Calculated properties

| Compound | Symmetry | System | Functional | Result |
|---|---|---|---|---|
| PrSn3 | - | slab model of the (111) surface, ≈8 Å thick, Sn → In substitution at the outermost Sn sites | GGA-PBEsol | average nearest-neighbour interatomic distance 3.174 Å; thickness excluding van der Waals radii 5.492 Å; nearest-neighbour distance from a substitution site to the rest of the slab 3.294 Å |
| Ti2NbIn | P4/mmm | neutral In-on-Nb antisite defect, 32-site supercell | rev-vdW-DF2 | electronic DOS in a window of about ±0.4 eV centered on the Fermi energy 1.011 states/eV per atom |
| Ca4Mg | P-421c | (0 0 1)-oriented surface, thickness t = 11.5 Å | WC | electronic DOS in a window of about ±0.2 eV centered on the Fermi energy 1.123 states/eV per atom |
| CaRuIrSi2 | I-4m2 | neutral Ir vacancy, 25-atom cell, from the pure elements | r²SCAN | energy of formation 3.34 eV |